First-principles data

Within DFT (LDA), a (100) slab of indium antimonide (with a thickness of about 12 Å) is found to have a DOS near EF (about ±0.2 eV) of 0.366 states/eV per atom.
The (110) surface of rock-salt NaCl (Fm-3m) (5.9 Å film) was studied in PBE+D3, where its surface formation energy equals 0.5 J/m^2. When NaCl (Fm-3m) is measured, the surface energy is 0.3 J/m² (in air, splitting).
Within DFT-PBEsol, the NiW₃ (111) surface (Pm3̄m) (film thickness 11.2 Å) is found to have a DOS near EF (about ±0.2 eV) of 0.957 states/eV per atom.
Within DFT (LDA), a magnesium-on-nickel substitution (4-fold site) in trinickel tetrasulfide (I4₁/amd) (sublattice concentration 1/12) is found to have a DOS near EF (about ±0.4 eV) of 0.629 states/eV per atom.
the Sn₂NaAs₂ (112̄0) surface (R3̄m) (film thickness 4.1 Å) was studied in DFT-r2SCAN, where its WF equals 4.4 eV.
Within HSE03, a tin-on-indium substitution (next to 1 In and 3 S) in ordered In₀.₇₅Ga₀.₂₅Se₀.₅S₀.₅ (P3m1) (sublattice concentration 1/12) (remark: doubtful) is found to have a M_tot per cell of 0.496 μB and a highest spin moment of any atom of 0.056 μB.
Within DFT (LDA), the (001) surface of diamond cubic Si (Fd-3m) (6.8 Å film, hydrogen-capped) is found to have a calculated minimum direct energy gap of 1.519 eV. Measurements on bulk Si (diamond, Fd-3m) find a smallest direct gap of 3.4 eV (approximate).
Within DFT-PBE, a (101̄0) slab of cadmium selenide (thickness of about 8 Å, with substitution of the outermost Se by Te) is found to have an electron affinity χ of 4.1 eV.
Nb₂TaN₃ (P6̄m2) (+1.5% biaxial strain in the (0001) plane) was studied in vdW-DF-cx, where its DOS near EF (about ±0.4 eV) equals 0.142 states/eV per atom.
A sheet of 14H-CdI2 (P3m1) (2 layers) was studied in PBE+D3(BJ), where its mean distance to the closest neighbouring atom equals 3.003 Å, its distance between the outermost atomic planes equals 10.34 Å and its average layer spacing d_avg equals 6.861 Å.
Within DFT-PBEsol, a cerium-on-indium substitution (site 2 of 2) in bixbyite indium(III) oxide (Ia3̄) (sublattice concentration 1/16) (remark: doubtful) is found to have a M_tot per cell of 0.100 μB and a highest spin moment of any atom of 0.138 μB.
C substituting for N (next to 3 In and 1 Sc) in ScInN2 (P3m1) (1 in 18) was studied in DFT-r2SCAN, where its calculated widest DOS gap near the Fermi level EF equals 0.789 eV and its calculated E_LUMO − E_HOMO equals 0.789 eV.
The (110) surface of zinc-blende AlAs (F-43m) (10.0 Å film) was studied in MS2, where its E_vac − E_VBM equals 5.6 eV. In the lab, AlAs (F-43m) shows an ionisation energy of 6 eV.
A cadmium-on-sodium substitution in AuNa₂ (I4/mcm) (sublattice concentration 1/16) was studied in MACE-MPA-0 (machine-learned potential), where its substitutional energy equals 0.0 eV.
Within DFT-PBEsol, Pd₆CoNi (P4/mmm) is found to have a lattice parameter a of 3.788 Å, a cell length c of 7.609 Å, a mass density of 11.50 g/cm^3, a mean distance to the closest neighbouring atom of 2.678 Å and an average distance between Ni and its 12 nearest neighbours of 2.686 Å.
the NbTiGe₂Si₂ (100) surface (C2) (film thickness 4.3 Å) was studied in DFT-PBEsol, where its WF equals 4.5 eV.
the SnCuNi₂ (100) surface (Ama2) (film thickness 4.2 Å) was studied in DFT-PBEsol (remark: doubtful), where its DOS near EF (about ±0.2 eV) equals 0.622 states/eV per atom.
A neutral tellurium vacancy defect in AgBiSeTe (R3m) (supercell of 28 atoms) was studied in DFT-PBE, where its average outward movement of the atoms coordinating the defect site equals -0.605 Å and its largest host-atom relaxation distance equals 1.464 Å.
Within DFT-PBE, the (11-20) surface of WC-type NbN (P-6m2) (10.4 Å film) is found to have a WF of 4.1 eV. Measurements on NbN (phase not stated) find a work function of 3.92 eV.
Within r²SCAN+rVV10, a neutral zirconium vacancy defect in t-zirconium dioxide (O-rich environment, 24 atoms per supercell) is found to have an E_f of 5.7 eV.
Within DFT-PBE, the (110) surface of Co2FeAl (P4/mmm) (6.1 Å film) is found to have a mean distance to the closest neighbouring atom of 2.428 Å, a separation of the film's two opposite outermost atomic planes of 4.330 Å and a min. internuclear distance of 2.404 Å.
An ultrathin sheet of ordered SnSe₁.₂₅S₀.₇₅ (Cm) (1 ML) was studied in r²SCAN+D3(BJ) (remark: doubtful), where its electron affinity χ equals 5.3 eV.
Si₂GeO₆ (C222) was studied in DFT-HSE06, where its calculated band gap Eg equals 6.6 eV.
Within PBE+D3(BJ), Bi substituting for Te (next to 3 Nb) in NbWS2Te2 (P3m1) (25% Bi) is found to have a lattice parameter a of 3.340 Å, a cell length c of 13.09 Å, an average distance from the dopant site to its 3 nearest neighbors of 3.099 Å and a ΔV/V (per-atom volumes) of -0.438 %.
Within optB86b-vdW, the (010) surface of β-Ga2Se3 (Cc) (17.5 Å film) (remark: doubtful: it includes the strain energy of another functional's geometry) is found to have a surface formation energy of 0.5 J/m^2.
the GaIn₂P₃ (100) surface (I4̄m2) (film thickness 6.1 Å) was studied in PET-OMat-S+D3(BJ) (machine-learned potential), where its surface formation energy equals 0.9 J/m^2.
The (10-10) surface of Cd6S3TeSe2 (P31m) (6.5 Å film) was studied in DFT-PBE, where its E_vac − E_VBM equals 5.8 eV.
Si₃CSn₂ (P3m1) was studied in DFT (LDA), where its DOS near EF (about ±0.4 eV) equals 0.149 states/eV per atom.
Within MACE-MPA-0 (machine-learned potential), ordered ReW₀.₅Mo₀.₅O₆ (P4mm) is found to have a G_VRH of 89.45 GPa, a polycrystalline Young's modulus (Hill) of 228.6 GPa, an elastic constant C11 of 312.0 GPa, an elastic constant C12 of 194.3 GPa, an elastic constant C13 of 86.09 GPa and an elastic constant C33 of 236.8 GPa.
S substituting for N (site 2 of 2) in Hf5C2N3 (C2/m) (1 in 9) was studied in DFT-PBEsol, where its lattice parameter a equals 5.628 Å, its b lattice parameter equals 3.247 Å, its cell length c equals 13.37 Å, its average distance from the dopant site to its 6 nearest neighbors equals 2.476 Å and its ΔV/V (per-atom volumes) equals 3.043 %.
the ordered Zr₀.₂Ti₀.₈N (001) surface (I4/m) (film thickness 6.5 Å) was studied in DFT-r2SCAN (remark: doubtful: it includes the strain energy of another functional's geometry), where its surface formation energy equals 1.4 J/m^2.
A neutral oxygen interstitial in NbHfC₂ (R3̄m) (supercell of 28 atoms) was studied in DFT-PBEsol, where its DOS near EF (about ±0.4 eV) equals 0.255 states/eV per atom.